Computed values

Calculations on hexagonal ordered Mg0.5Cd0.5Te [P-6m2] (2/2 SL) with LDA yield a density of states within about 0.4 eV of the Fermi level of 0.179 states/eV per atom.

With PBEsol, we obtain for hexagonal FeHf6Se2 [P-62m] a density of states within about 0.4 eV of the Fermi level of 0.674 states/eV per atom.

With MS-PBEl, we obtain for tetragonal RhRuHf2 [P4/mmm] (1/1 SL) a density of states within about 0.4 eV of the Fermi level of 0.667 states/eV per atom.

Calculations on Ir2SnGe [P-6m2] (1 + 1 superlattice) with LDA yield a density of states within about 0.4 eV of the Fermi level of 0.377 states/eV per atom.

Calculations on tetragonal ordered Sn0.5Ge0.5SiC [I-4m2] (1/1 SL) with vdW-DF2 yield a density of states within about 0.4 eV of the Fermi level of 0.299 states/eV per atom.

Calculations on NbSeS [R-3m] (4 + 4 superlattice) with rev-vdW-DF2 yield a density of states within about 0.4 eV of the Fermi level of 0.532 states/eV per atom.

With HSE06+D3(BJ), we obtain for trigonal ordered Ta0.5Nb0.5S2 [P3m1] (4/4 SL) a density of states within about 0.4 eV of the Fermi level of 0.434 states/eV per atom.

Calculations on tetragonal MoTi4 [I4/m] with revTPSS yield a density of states within about 0.4 eV of the Fermi level of 1.496 states/eV per atom.

With optB88-vdW, we obtain for Zr6SnPb [P-3m1] (2 + 2 superlattice) a density of states within about 0.4 eV of the Fermi level of 1.012 states/eV per atom.

Calculations on IrRhGe2 [Pmc21] (1 + 1 superlattice) with r²SCAN yield a density of states within about 0.4 eV of the Fermi level of 0.465 states/eV per atom.

Calculations on orthorhombic PtNiCoFe [Pmm2] (1/1 SL) with LDA (VWN) yield a density of states within about 0.4 eV of the Fermi level of 0.983 states/eV per atom, a spin polarisation near the Fermi level of -32.21 % and a largest spin moment on one atom of 2.825 μB.

Calculations on ScCoC2 [Amm2] with HSE06 yield a density of states within about 0.4 eV of the Fermi level of 0.211 states/eV per atom, a shear modulus (Hill average) of 98.32 GPa, a Young's modulus (Hill average) of 252.6 GPa, a Poisson's ratio (Hill average) of 0.284, a longitudinal speed of sound in a polycrystal of 7.950 km/s and a transverse speed of sound in a polycrystal of 4.363 km/s.

Calculations on Ta6AlGa [Amm2] (1 + 1 superlattice) with r²SCAN yield a density of states within about 0.4 eV of the Fermi level of 0.516 states/eV per atom.

With r²SCAN, we obtain for CuGeAsTe [R3m] a density of states within about 0.4 eV of the Fermi level of 0.274 states/eV per atom.

Calculations on trigonal In3Ir2 [P-3m1] with PBEsol yield a density of states within about 0.4 eV of the Fermi level of 0.542 states/eV per atom, a shear modulus (Hill average) of 53.86 GPa, a Young's modulus (Hill average) of 144.4 GPa, an elastic constant C11 of 218.3 GPa, an elastic constant C12 of 122.0 GPa and an elastic constant C13 of 100.2 GPa.

With HLE17, we obtain for tetragonal IrRh3 [I4/mmm] a density of states within about 0.4 eV of the Fermi level of 1.443 states/eV per atom.

With OFR2, we obtain for A15 PtCr3 a density of states within about 0.4 eV of the Fermi level of 1.387 states/eV per atom.

Calculations on NbGeO4 [Cmmm] (1 + 1 superlattice) with vdW-DF3-opt1 yield a density of states within about 0.4 eV of the Fermi level of 0.212 states/eV per atom.

Calculations on trigonal In3Au2 [P-3m1] with optB88-vdW yield a density of states within about 0.4 eV of the Fermi level of 0.364 states/eV per atom.

Calculations on hexagonal RuAlMo4N2 [P-6m2] (1/1 SL) with LDA yield a density of states within about 0.4 eV of the Fermi level of 0.689 states/eV per atom.

Calculations on cubic FeVMnSi [F-43m] (1/1 SL) with r²SCAN (remark: not the ground state; doubtful) yield a density of states within about 0.4 eV of the Fermi level of 0.656 states/eV per atom, a spin polarisation near the Fermi level of -32.06 % and a largest spin moment on one atom of 3.141 μB.

Calculations on PtAuNiGa [P4/nmm] (1 + 1 superlattice) with HSE03 yield a density of states within about 0.4 eV of the Fermi level of 0.372 states/eV per atom.

With HSE06, we obtain for rhombohedral ordered AgInSe0.5S0.5Te [R3m] (1/1 SL) a density of states within about 0.4 eV of the Fermi level of 0.191 states/eV per atom.

With r²SCAN, we obtain for orthorhombic ordered LaNiSnSi0.5Ge0.5 [Amm2] (1/1 SL) a density of states within about 0.4 eV of the Fermi level of 0.391 states/eV per atom.

With LDA, we obtain for CdTiAlGa [Pmm2] (2 + 2 superlattice) a density of states within about 0.4 eV of the Fermi level of 0.405 states/eV per atom.

Measurements on InP (F-43m) find a Young's modulus of 95 GPa (polycrystal). Measurements on InP (zincblende, F-43m) find a shear modulus of 36.5 GPa (isotropic polycrystal average). Calculations on rock-salt indium phosphide [Fm-3m] with PBEsol yield a density of states within about 0.4 eV of the Fermi level of 0.483 states/eV per atom, a shear modulus (Hill average) of 38.69 GPa, a Young's modulus (Hill average) of 100.8 GPa, an elastic constant C11 of 170.8 GPa, an elastic constant C12 of 41.98 GPa and an elastic constant C44 of 27.16 GPa.

Calculations on NiPtAuZn [P4/mmm] (2 + 2 superlattice) with r2SCAN+SOC yield a density of states within about 0.4 eV of the Fermi level of 0.625 states/eV per atom, a largest spin moment on one atom of 0.792 μB and a largest orbital moment on one atom, in size of 0.041 μB.

With r2SCAN+D3(BJ), we obtain for Sn4S5Se2Te [P3m1] a density of states within about 0.4 eV of the Fermi level of 0.139 states/eV per atom.

With TASK, we obtain for trigonal ordered SrNiCuSi0.5Ge0.5 [P3m1] (2/2 SL) (remark: doubtful: differences from other cells or methods may come from unequal k-meshes, smearings or other settings) a density of states within about 0.4 eV of the Fermi level of 0.401 states/eV per atom.

Calculations on rhombohedral Cd3Tl3Zr [R3m] (2/2 SL) with r²SCAN yield a density of states within about 0.4 eV of the Fermi level of 0.397 states/eV per atom.

With LDA, we obtain for WC-type tantalum carbide a density of states within about 0.4 eV of the Fermi level of 0.750 states/eV per atom.

With r²SCAN, we obtain for rhombohedral Al3Ni2CoRu2 [R3m] a density of states within about 0.4 eV of the Fermi level of 0.608 states/eV per atom, a spin polarisation near the Fermi level of -49.44 % and a largest spin moment on one atom of 1.991 μB.